At the MACE-MPA-0 (machine-learned potential) level, Zr<sub>2</sub>TiRe<sub>8</sub>Al (P3m1) shows a bulk modulus B<sub>0</sub> of 274 GPa.
At the vdW-DF2 level, a substitutional Sb impurity at the Si site (SbSi) (site 3 of 5) in Si<sub>5</sub>C (P2/m) (sublattice concentration 1/20) shows an average DOS within approximately ±0.4 eV of the Fermi level of 0.102 states/eV per atom.
At the DFT (PBEsol) level, a substitutional Cd impurity at the Ga site (CdGa) in SrPtGa (P-6m2) (sublattice concentration 1/8) (remark: doubtful) shows a ΔE<sub>sub</sub> of 0.66 eV.
According to DFT (PBEsol), a neutral Ga vacancy (5-fold site) in Ca2Cu4ZnGa3 (P-4m2) (30-atom cell, from the pure elements) has an energy of formation of 1.63 eV.
At the DFT-LDA level, a substitutional Ge impurity at the Ni site (GeNi) in CrB-type NiB (sublattice concentration 1/12) (remark: doubtful: it includes the strain energy of another functional's geometry) shows a ΔE<sub>sub</sub> of 4.28 eV.
According to DFT (PBEsol), a neutral Rb vacancy (VRb) (7-fold site) in RbMnO<sub>2</sub> (P-1) (24-atom host supercell) (remark: not the ground state) has a total spin moment per cell of 23 Bohr magnetons and a maximum local spin moment of 3.205 Bohr magnetons.
According to DFT-LDA, a (110)-oriented surface of Co<sub>4</sub>AgAl<sub>5</sub> (P4/mmm) (film 6.0 angstroms in thickness) has a theoretical bandgap of 0.00 eV.
At the DFT (PBEsol) level, Y6FeSn2 (P-62m) (remark: without LO-TO splitting) shows a maximum zone-center phonon frequency (no LO-TO splitting) of 189 cm-1.
At the r²SCAN+SOC level, a neutral Ti-on-W antisite (next to 8 W) in TiW3 (Fm-3m) (32-atom cell) shows an average DOS within approximately ±0.4 eV of the Fermi level of 0.898 states/eV per atom.
At the DFT-LDA level, CsRbNbI<sub>6</sub> (F-43m) shows a volume per atom of 37.4 Å^3/atom.
According to r²SCAN+D3(BJ), TiGeTe<sub>6</sub> (C2/m) has a CBM effective mass of 0.24 mₑ.
At the SCAN+rVV10 level, Ti<sub>3</sub>Ag (P4/nmm) shows an average DOS within approximately ±0.2 eV of the Fermi level of 1.119 states/eV per atom.
At the r2SCAN meta-GGA level, Pd6AgBi (P4/mmm) shows an average DOS within approximately ±0.4 eV of the Fermi level of 0.707 states/eV per atom, a shear modulus (VRH average) of 30.90 GPa, a Young's modulus (Voigt–Reuss–Hill average) of 86.79 GPa, an elastic constant C<sub>11</sub> of 226.4 GPa, an elastic constant C<sub>12</sub> of 93.32 GPa and an elastic constant C<sub>13</sub> of 137.3 GPa.
At the HSE12 level, a (100)-oriented surface of Co<sub>2</sub>NiAl<sub>5</sub> (I4mm) (film 9.9 angstroms in thickness) shows an electron work function of 4.56 eV.
According to DFT (PBEsol), the (110) surface of RhCo3 (P4/mmm) (3.6 Å film) has a surface energy per unit area of 2.71 J/m².
At the HSE06 hybrid DFT level, Cs<sub>4</sub>MgAs<sub>2</sub> (R-3m) shows a shear modulus (VRH average) of 5.01 GPa, a Young's modulus (Voigt–Reuss–Hill average) of 13.13 GPa, an elastic constant C<sub>11</sub> of 19.63 GPa, an elastic constant C<sub>12</sub> of 7.78 GPa, an elastic constant C<sub>13</sub> of 5.52 GPa and an elastic constant C<sub>33</sub> of 27.01 GPa.
At the rev-vdW-DF2 level, the (110) surface of TiMnCoGe (F-43m) (4.1 Å film) (remark: doubtful: it includes the strain energy of another functional's geometry) shows a surface energy per unit area of 2.20 J/m².
At the WC level, a (001)-oriented surface of Ti<sub>3</sub>W (Cmcm) (film 6.6 angstroms in thickness) shows an average DOS within approximately ±0.2 eV of the Fermi level of 1.560 states/eV per atom.
At the DFT (PBEsol) level, a (100) film of Ti3Ru4Al (about 9 Å thick ({110} on the underlying cubic axes), with Ag for the outermost Al) shows a theoretical bandgap of 0.00 eV.
According to HSE06 hybrid DFT, a neutral Ge vacancy (VGe) (site 6 of 6) in SnSi<sub>2</sub>Ge<sub>3</sub> (Pmm2) (24 atoms per supercell, pure elements as reference) (remark: doubtful: it includes the strain energy of another functional's geometry) has an energy of formation of 2.98 eV.
At the RS-DDH level, CuBC<sub>4</sub>N<sub>4</sub> (P-43m) shows a theoretical largest gap near E<sub>F</sub> of 6.183 eV and a theoretical HOMO-LUMO energy gap ΔE<sub>HL</sub> of 6.183 eV.
According to r2SCAN meta-GGA, neutral F in an interstitial position (F<sub>i</sub>) in K<sub>3</sub>GeSe<sub>3</sub> (C2/m) (28-atom host supercell) has a largest displacement of a host atom of 1.009 Å.
At the DFT (PBEsol) level, a (101)-oriented surface of BaPt<sub>2</sub>Al<sub>2</sub> (I4/mmm) (film 8.0 angstroms in thickness) shows a surface energy per unit area of 1.15 J/m².
At the DSH level, a substitutional Sn impurity at the Sc site (SnSc) in Ra<sub>2</sub>ScCuO<sub>4</sub> (P4/mmm) (sublattice concentration 1/4) shows a theoretical HOMO-LUMO energy gap ΔE<sub>HL</sub> of 0.000 eV.